Computed values

At the DFT (r2SCAN) level, HfNbO4 (space group P21/c) (remark: has imaginary modes; without LO-TO splitting) shows a maximum zone-center phonon frequency (no LO-TO splitting) of 750 cm⁻¹.